formula	method	result
O adsorbed on monolayer Rh on Os(0001) under -1.3% strain	BEEF-vdW (VASP, free layers: 2, k points: 12, layers: 6, spin orbit: False)	O chemisorption energy at 1/4 ML -1.78 eV; ν⊥(O) at 1/4 ML 449 cm-1
O adlayer formed by exposing a monolayer of Pt on Ir(111) to 30 langmuir of O2 at 400 K	BEEF-vdW (VASP)	differential adsorption energy of atomic oxygen at the coverage reached -0.55 eV; average adsorption energy E_ads per oxygen adatom -0.47 eV
oxygen on V(110), after 100 L of O2 at 350 K	kinetic Monte Carlo on BEEF-vdW (VASP)	O* coverage 1 ML
HF + F3Si-OSiH3 reaction	CCSD(T) at the basis limit	activation energy Ea 0.881 eV; energy of reaction -0.049 eV
hydrogen hop along the Si¹⁺–O–Si⁴⁺ bridge in model D of the interface between silicon (110) and SiO2 (crossing path 16, Si–O–Si bond angle of 140°)	r2SCAN (VASP, relaxed, mesh: 4)	defect formation energy E_form, taking the atom in crystalline silicon as the reference -0.09 eV
oxygen on a monolayer of Pt on Ru(0001), after 3 L of O2 at 400 K	kinetic Monte Carlo on the mean of r2SCAN and BEEF-vdW	O* coverage 0.00 ML
Si migration along the Si⁰–Si³⁺–O path at the Si(110)/SiO2 interface (model H, entry 17, Si–Si bond length 2.34 Å, Si–O–Si bond angle 129°) under -3.0% strain	HSE06 (VASP, on relaxed structures, cutoff ev: 600, fock grid: Normal, force limit: 0.015)	reaction energy of the hop -0.330 eV
P_Ge substitutional defect with 1 Ti, 2 Ge and 2 Si nearest neighbors at site 3 in plane 1 of Si0.5Ge0.5/a-Ti0.50(Si,Ge)0.50 interface sample 17	DFT (r2SCAN)	ΔV on dopant incorporation 4.97 Å³; residual ΔE after dopant removal 7e-05 eV; magnitude of the volume change remaining once the dopant is removed 0.12 Å³
B in a void of the film (site 3, with 1 Ti, 2 Ge and 1 Si as neighbours) at a contact of amorphous Ti0.50(Si,Ge)0.50 on Si0.5Ge0.5, sample 4	DFT (r2SCAN)	ΔV on dopant incorporation 10.1 Å³; residual ΔE after dopant removal 0.00081 eV; magnitude of the volume change remaining once the dopant is removed 0.097 Å³
Si⁰ → Si³⁺ → O diffusion pathway of Ga at the rough Si(001)–SiO2 boundary (entry 1, Si–Si = 2.35 Å, Si–O–Si = 115°, charge state +1)	HSE06 (VASP, on relaxed structures, arrangements: 3, test path: True)	energy barrier for the hop 1.28 eV
(11-21) GB in Ru with C inserted in interstice 2	DFT (r2SCAN)	GB segregation energy E_seg per defect -0.63 eV; specific grain-boundary energy 0.54 J/m^2; excess volume per unit grain boundary area 0.353 Å; RA product 0.657 fΩ m²
Li jump along Si(0)-Si(2+)-O in model A of the SiO2/Si(001) interface (entry 10, Si-Si bond length 2.37 Å, Si-O-Si bond angle 138°) at an applied strain of +6.0%	hybrid DFT (HSE06)	reaction energy of the hop -0.600 eV; energy barrier for the hop 0.16 eV